Simulation summary

## La(iPrCp)3 adsorbed on bare Cu(111), adsorbed as the whole molecule, 0.67 per square nanometre
rev-vdW-DF2 results
shortest bond from adsorbate C to surface Cu: 2.39 Å